amorphous SiO2 with 4.1 F per nm², etch step (*O)2SiF2 + FNO(g) → (*O)SiF3 + *ONO (FNO breaking the Si-O back bond; once the site has reacted with 1 HF), at the Si that starts bonded to F at 1.56, F at 1.57, O at 1.60 and O at 1.60 Å, whose 1.60 Å bond breaks, 1.45 nm² cell | HSE06-D3(BJ)//r2SCAN+rVV10 with a CCSD(T) cluster correction (remark: not checked against measurements; one patch of a glass that a learned potential made; one site of one small amorphous model; the surface is metastable, as it has a lower form) | adsorption energy before reaction (negative if bound) -0.29 eV | reaction energy (from the separated reactants to the product) -0.18 eV